Calculated properties

With LAK on r²SCAN geometries, we obtain for an O atom (bonded to 3 Ga; 2.96 Å from the defect) at an O vacancy (charge +2; the missing O was bonded to 3 Ga and 1 Zn; nearest metals Ga at 1.9 Å, Ga at 2.3 Å, Zn at 2.5 Å, Ga at 2.8 Å and Ga at 3.0 Å) in amorphous Ga-Zn oxide (Ga:Zn = 5:1) (remark: such values missed their lab check; a learned potential made the glass; includes a lasting rearrangement of the glass) a quadrupole coupling C_Q of ¹⁷O of 5.49 MHz.